| crystal | system | theory | remark | result |
|---|---|---|---|---|
| amorphous GeS2 | reaction Ge-S + HCl → Ge-Cl + H-S of one molecule with one Ge-S bond, at one 2.22 Å bond picked as typical, with the attacked Ge bonded to 4 S, and the leaving S to 2 Ge at an angle of 106° to the bond, in the product | r2SCAN+rVV10 | a learned potential made the glass | Bader charge of the attacked Ge 1.52 e; Bader charge of the leaving S -0.31 e; Bader charge of the molecule's Cl -0.53 e; Bader charge of the transferred H 0.01 e |
| amorphous phase of GeSe | reaction Ge-Ge + H2 → Ge-H + H-Ge of one molecule with one Ge-Ge bond, at one 2.7 Å bond picked for a low transition state, with the attacked Ge bonded to 3 Se and 1 Ge, and the leaving Ge to 2 Se and 2 Ge at angles of 101°, 113° and 127° to the bond, with the molecule beside it, before it reacts | r2SCAN+rVV10 | a learned potential made the glass; other bonds change too | Bader charge of the attacked Ge 0.70 e; Bader charge of the leaving Ge 0.54 e; Bader charge of the molecule's attacking H 0.01 e; Bader charge of the transferred H -0.06 e |
| amorphous phase of GeO2 | reaction Ge-O + HCl → Ge-Cl + H-O of one molecule with one Ge-O bond, at one typical 1.75 Å bond of the attacked GeO4 unit, leaving O shared by 2 Ge with a bond angle of 126°, transition-state values | r2SCAN+rVV10 | a learned potential made the glass; the highest of 2 saddles | Bader charge of the attacked Ge 2.46 e; Bader charge of the leaving O -1.23 e; Bader charge of the molecule's Cl -0.58 e; Bader charge of the transferred H 0.59 e |
| amorphous phase of GeSe2 | reaction Ge-Se + HF → Ge-F + H-Se of one molecule with one Ge-Se bond, initial adsorbate-free structure, one representative bond, r = 2.41 Å, attacked atom Ge (neighbors Se ×4), leaving atom Se (neighbors Ge ×2, bond angle 103°) | r2SCAN+rVV10 | a learned potential made the glass | Bader charge of the attacked Ge 0.97 e; Bader charge of the leaving Se -0.51 e |